DFT results

Within PET-MAD, the (001) surface of Mo4TcP5 (Amm2) is found to have a transition-state energy for N₂ dissociation (MLIP energies and geometries) of 1.52 eV, a MLIP molecular adsorption energy of N₂ (MLIP-relaxed structures) of -0.85 eV and a MLIP energy of adjacent coadsorbed N₂ fragments (MLIP-relaxed structures) of 0.30 eV.
Within PET-MAD, RhTiAs (2 1 0) (Pnma) is found to have a transition-state energy for N₂ dissociation (MLIP energies and geometries) of 1.53 eV, a MLIP molecular adsorption energy of N₂ (MLIP-relaxed structures) of -0.59 eV and a MLIP energy of adjacent coadsorbed N₂ fragments (MLIP-relaxed structures) of -0.55 eV.
Within PET-MAD, OsHoSi (1 0 1) (Pnma) is found to have a transition-state energy for N₂ dissociation (MLIP energies and geometries) of -0.17 eV, a MLIP molecular adsorption energy of N₂ (MLIP-relaxed structures) of -1.44 eV and a MLIP energy of adjacent coadsorbed N₂ fragments (MLIP-relaxed structures) of -1.93 eV.